Calculated properties

HoOsGeH (P4/nmm, tetragonal) was studied in HSE06 hybrid DFT (remark: 4f moments left out), where its total magnetic moment per atom equals 0.0 μB per atom.

Within r²SCAN+U, Mg₂MnWO₆ (P-1, triclinic) is found to have a total magnetic moment per atom of 0.0 μB per atom.

NaHg3 (P63/mmc) was studied in r2SCAN meta-GGA, where its total magnetic moment per atom equals 0.0 μB per atom.

Within r²SCAN+rVV10, BiCuTe2 (Pnma) is found to have a total magnetic moment per atom of 0.0 μB per atom.

Within r²SCAN+rVV10, NiSbS3 (C2/m) is found to have a total magnetic moment per atom of 0.0 μB per atom.

Within r²SCAN+rVV10, InF₃ (R-3c, rhombohedral) is found to have a total magnetic moment per atom of 0.0 μB per atom.

Within r²SCAN+rVV10, LaRuGa3 (I4mm) is found to have a total magnetic moment per atom of 0.0 μB per atom.

Al₃O₃(PO₄) (R3m, rhombohedral) was studied in HSE06 hybrid DFT, where its total magnetic moment per atom equals 0.0 μB per atom.